Mg2FeTa2O8 (space group C2/c) was studied in r2SCAN+U, where its electron density-of-states effective mass equals 3.3 m0, its electron effective density of states (Nc) at 300 K equals 1.5e+20 cm^-3, its energy distance to the next-lowest conduction band with the same spin orientation equals 0.00 eV, its exchange splitting between the conduction band minima of the two spin channels equals 0.27 eV, its m_h* (DOS) equals 15 m0 and its valence-band effective DOS at 300 K equals 1.5e+21 cm^-3.
the manganese fluoride MnF4 (space group C2/c, No. 15) was studied in r2SCAN+U+rVV10, where its mean net atomic charge of Mn from Bader analysis equals 2.26 e and its mean net atomic charge of F from Bader analysis equals -0.57 e.
Ta5NbRu6 intermetallic (space group Immm, No. 71) was studied in r2SCAN meta-GGA, where its Im ε_inter at ħω = 0.5 eV equals 57, its Im ε_inter at ħω = 0.75 eV equals 29, its Im ε_inter at ħω = 1 eV equals 31, its Im ε_inter at ħω = 1.25 eV equals 34, its Im ε_inter at ħω = 1.5 eV equals 35 and its Im ε_inter at ħω = 2 eV equals 29.
Within r2SCAN+rVV10, the manganese indium tin sulfide MnInSn2S5 (space group P2_1, No. 4) is found to have a Pugh ratio (K/G) of 2.69, a speed of longitudinal sound waves of 2.99 km s⁻¹, a shear wave velocity of 1.49 km s⁻¹, a Debye velocity of 1.67 km s⁻¹, a Debye temp. of 173 K and a minimum lattice thermal conductivity κ_min of 0.40 W/(m K).
Within r2SCAN+rVV10, C12H8Cl2N2O4S (space group P-1, No. 2) is found to have a ⟨V_Bader⟩(C) of 10.6 Å3, a ⟨V_Bader⟩(H) of 5.8 Å3, a ⟨V_Bader⟩(O) of 16.4 Å3, a ⟨V_Bader⟩(N) of 10.2 Å3, a ⟨V_Bader⟩(S) of 5.5 Å3 and a ⟨V_Bader⟩(Cl) of 31.4 Å3.
Within r2SCAN meta-GGA, KHC3O2 (space group P2_1/c, No. 14) is found to have a rigidity modulus of 9.8 GPa, an elastic modulus of 25.7 GPa, a ν of 0.31, a density of 2.01 g cm⁻³, a bulk modulus −V(∂P/∂V) of 20.4 GPa and an A_U of 1.6.
Within r2SCAN meta-GGA, VRhIr2 intermetallic (space group Amm2, No. 38) is found to have a mean net atomic charge of V from Bader analysis of 1.36 e, a mean net atomic charge of Rh from Bader analysis of -0.28 e and a mean net atomic charge of Ir from Bader analysis of -0.54 e.
BaCu(PO4)Cl (space group P2_12_12_1, No. 19) was studied in r2SCAN meta-GGA, where its m*_h,a equals 4.3 m0, its c-axis hole effective mass equals 9.0 m0 and its hole effective mass along b equals 9.5 m0.
Within r2SCAN meta-GGA, Y2Zn15Al2 intermetallic (space group R-3m, No. 166) is found to have an Im ε_inter at ħω = 0.5 eV of 52, an Im ε_inter at ħω = 0.75 eV of 43, an Im ε_inter at ħω = 1 eV of 42, an Im ε_inter at ħω = 1.25 eV of 38, an Im ε_inter at ħω = 1.5 eV of 39 and an Im ε_inter at ħω = 2 eV of 40.
Within r2SCAN meta-GGA, HfCu5Zn7 intermetallic (space group Imm2, No. 44) is found to have a CIELAB lightness L* of 84, a CIELAB red-green coordinate a* of 2, a CIELAB b* of 14 and a chroma C* of 14.
the yttrium rhodium zinc germanide Y2Rh5ZnGe2 (space group P4/mbm, No. 127) was studied in r2SCAN meta-GGA, where its CIELAB lightness L* equals 80, its CIELAB red-green coordinate a* equals -1, its CIELAB b* equals 12 and its chroma C* equals 12.
Within r2SCAN meta-GGA, the yttrium copper germanide Y3Cu4Ge4 (space group Immm, No. 71) is found to have a wavelength of the reflectance dip of 500 nm and a reflectivity at the bottom of the spectral dip of 35 %.
Pd2AgGa8 intermetallic (space group C2/m, No. 12) was studied in r2SCAN meta-GGA, where its electric field gradient V_zz at Pd equals -0.86 ×10²¹ V/m², its (V_xx − V_yy)/V_zz at the Pd site equals 0.68, its absolute value of the nuclear quadrupole coupling constant of palladium equals 13.7 MHz, its maximum palladium nuclear quadrupole resonance (NQR) frequency equals 3.83 MHz, its electric field gradient V_zz at Ag equals -7.59 ×10²¹ V/m² and its (V_xx − V_yy)/V_zz at the Ag site equals 0.04.
Within r2SCAN+rVV10, In2ZrI4Cl2 (space group C2/m, No. 12) is found to have an electric field gradient V_zz at Cl of 4.30 ×10²¹ V/m², a (V_xx − V_yy)/V_zz at the Cl site of 0.22, an absolute value of the nuclear quadrupole coupling constant of chlorine of 8.49 MHz and a maximum chlorine nuclear quadrupole resonance (NQR) frequency of 4.28 MHz.
Within r2SCAN meta-GGA, BaSr4Pd intermetallic (space group C2/c, No. 15) is found to have a calculated bandgap energy of 0.00 eV.
Ag3BrCl4 (space group Cc, No. 9) was studied in r2SCAN+rVV10, where its energy above the convex hull equals 31 meV per atom, its cohesive energy per atom equals 2.58 eV per atom and its density equals 4.65 g cm⁻³.
La4GeSiN (space group Cmcm, No. 63) was studied in r2SCAN meta-GGA, where its plasma energy equals 2.21 eV, its square root of the mean-square Fermi velocity equals 3.43 ×10⁵ m/s, its figure of merit ρ_0λ equals 36.9 ×10⁻¹⁶ Ω m², its ω_p,min equals 1.79 eV, its largest intraband plasma frequency equals 2.49 eV and its ρ_0λ along the best axis equals 29.3 ×10⁻¹⁶ Ω m².
Within r2SCAN meta-GGA, Zr4C2Se (space group R-3m, No. 166) is found to have a N(E_F) of 0.33 per eV per atom.
Within r2SCAN meta-GGA, the lithium rhodium silicide LiRh2Si2 (space group P4/mbm, No. 127) is found to have an electric field gradient V_zz at Si of -2.64 ×10²¹ V/m² and a (V_xx − V_yy)/V_zz at the Si site of 0.59.
Ba5In2As (space group I4/mcm) was studied in r2SCAN meta-GGA, where its K_0 equals 22 GPa.
Mg4Ag2Ga (space group R-3m) was studied in r2SCAN meta-GGA, where its number of electrons in occupied 4d states per Ag atom equals 9.9, its normalized first moment of the occupied Ag 4d projected density of states about E_F equals -5.57 eV, its number of electrons in occupied 4s states per Ga atom equals 1.7, its normalized first moment of the occupied Ga 4s projected density of states about E_F equals -6.37 eV, its number of electrons in occupied 4p states per Ga atom equals 3.6 and its normalized first moment of the occupied Ga 4p projected density of states about E_F equals -2.83 eV.
TiIBr2 (space group Amm2) was studied in r2SCAN+U+rVV10, where its electron band mass equals 7.00 m0.
La8As3Se4 (space group C2/m, No. 12) was studied in r2SCAN+rVV10, where its lanthanum 5d density of states at the Fermi energy per eV per lanthanum atom equals 0.66, its lanthanum 4f density of states at the Fermi energy per eV per lanthanum atom equals 0.095, its arsenic 4s density of states at the Fermi energy per eV per arsenic atom equals 0.002, its arsenic 4p density of states at the Fermi energy per eV per arsenic atom equals 0.082 and its selenium 4p density of states at the Fermi energy per eV per selenium atom equals 0.042.
Within r2SCAN meta-GGA, In2Ga7Sn intermetallic (space group Cmmm, No. 65) is found to have an Im ε_inter at ħω = 0.5 eV of 161, an Im ε_inter at ħω = 0.75 eV of 122, an Im ε_inter at ħω = 1 eV of 92, an Im ε_inter at ħω = 1.25 eV of 63, an Im ε_inter at ħω = 1.5 eV of 50 and an Im ε_inter at ħω = 2 eV of 27.